Ag4Au4Ga2Sb [C2/m] by r2SCAN-L -> energy of formation -0.02 eV/atom
alpha-cristobalite GeO2, Be-for-Ge substitution (BeGe), 1 in every 8 substituted by r2SCAN meta-GGA -> calculated widest gap near the Fermi level 2.613 eV, calculated gap between filled and empty levels 0.694 eV; vs lab value: undoped GeO2 (amorphous): optical gap = 5.63 eV
SrTeO4(001) [C2/c], 6.2 Å thick by N12 -> surface energy 0.76 J/m2
Y7TaIr6Au2 [I4/mmm], middle impurity pair by r2SCAN meta-GGA -> shortest distance between the two Ta atoms 4.148 Å
Cu2ZnSnSe4 [I-42m], P-for-Sn substitution (PSn), 1 in every 4 substituted by HSE06 hybrid DFT (remark: doubtful: it includes the strain energy of another functional's geometry) -> substitution energy 2.23 eV
Mg7Sb [P-6m2], In substituting for Mg (site 2 of 3), 1 in 42 by r2SCAN meta-GGA (remark: doubtful) -> substitution energy -0.39 eV
Hf2VS4Te2, neutral S vacancy (Vac_S) (next to 1 Hf and 2 V) in a sheet, 27-atom supercell by DFT (PBEsol) -> work function 4.94 eV
Lu2Sn2O7 [Fd-3m], Cd substituting for Lu, 1 in 8 by PBEsol+D3 (remark: doubtful: the moment doesn't fit the electron count, so bands are partly filled on this k-mesh) -> net spin moment of the cell 0.851 μB, largest spin moment on one atom 0.059 μB
triclinic NbS3 by vdW-DF2 (remark: doubtful: it includes the strain energy of another functional's geometry) -> energy of formation -0.92 eV/atom
ZrTaSn2S8 [P2/m], neutral S vacancy (VS) (site 1 of 4), 24-atom supercell by r2SCAN meta-GGA -> density of states within about 0.4 eV of the Fermi level 0.243 states/eV per atom
Au3SnSb2 [I4/mmm], Ga-for-Sn substitution (GaSn), 1 in every 5 substituted by HSE06 hybrid DFT (remark: doubtful: it includes the strain energy of another functional's geometry) -> substitution energy 0.08 eV
HfCoSi3 [Cmmm] by PET-OMat-S (machine-learned potential) -> lowest optical phonon at the zone centre (negative if imaginary) 81.02 cm⁻¹
Sr3In4Ge2 [C2/m] by DFT (PBEsol) -> bulk modulus 41 GPa
BaAgInP2(110) [C2/m], 8.1 Å thick by BLYP -> electron affinity 2.21 eV
InGaAlP3 [P2_1], neutral P vacancy (VP) (next to 1 Al, 2 Ga and 1 In), 24-atom supercell by r2SCAN+D4 (remark: doubtful: the moment doesn't fit the electron count, so bands are partly filled on this k-mesh) -> calculated widest gap near the Fermi level 0.608 eV, calculated gap between filled and empty levels 0.000 eV
TiSnPtS6 [R3] by DFT-LDA (remark: doubtful: it includes the strain energy of another functional's geometry) -> energy of formation -0.75 eV/atom